Simulation summary

formula & space group & system & theory & remark & result \\
\hline
Mg3RhZn8 & Cm & neutral Zn vacancy (site 2 of 4), pure-element reservoirs, 36-atom supercell & PET-MAD-S 1.6 (machine-learned potential) & - & defect formation enthalpy ΔHf 0.8 eV \\
LaRuIn & P31m & - & r2SCAN-L & - & DOS near EF (about ±0.4 eV) 0.761 states/eV per atom \\
Bi4Te4SeS & P2/m & - & r2SCAN+rVV10 & - & calculated energy band gap 0.5 eV \\
Rb2HgC4N4 & I41/amd & - & DFT-HSE06 & - & calculated widest gap in the density of states around EF 7.370 eV; calculated ε(lowest unoccupied) − ε(highest occupied) 7.370 eV \\
(11-20) HfZrBiSb surface & P-3m1 & t_film = 10.3 Å & BEEF-vdW & doubtful: it includes the strain energy of another functional's geometry & surface energy per unit area 1.1 J/m^2 \\
L12 TiAl3 & Pm-3m & In substituting for Al, 1 in 24 & TM & - & DOS near EF (about ±0.4 eV) 0.555 states/eV per atom \\
(001) Zr2CuGe4 surface & Cmcm & t_film = 9.4 Å & SG4 & - & DOS near EF (about ±0.2 eV) 0.492 states/eV per atom \\
Nb3Mo2 & I4/mmm & neutral Mo vacancy, 25 atoms per supercell & DFT-HSE06 & - & DOS near EF (about ±0.4 eV) 0.723 states/eV per atom \\
(110) HfCu2In surface & Fm-3m & t_film = 8.9 Å & PET-OMAD-S (machine-learned potential) & - & surface energy per unit area 1.4 J/m^2 \\
MgLaIrGe2 & I-4m2 & - & DFT-r2SCAN & - & formation energy per atom -0.7 eV per atom \\
(110) MgRhNiIn surface & F-43m & t_film = 4.4 Å & DFT-r2SCAN & - & electron work function 4.0 eV \\
Rb2LiCdF6 & Fm-3m & neutral Rb self-interstitial, pure-element reservoirs, 40-atom supercell & r2SCAN+SOC & doubtful: it includes the strain energy of another functional's geometry & defect formation enthalpy ΔHf -1.7 eV \\